zinc-blende GaP (space group F-43m), O on P's site next to Si on Ga's site, charge -1, spin 1/2, about C1 symmetry, nucleus: P with 4 Ga at 2.35 to 2.57 Å, 2.57 Å from the atom with the most spin; hybrid DFT (HSE06) (remark: this charge is never the stable one; the isotropic part lacks core polarization); isotropic ³¹P hyperfine coupling a 254 MHz; axial ³¹P hyperfine coupling b (A∥ = a + 2b) 6.60 MHz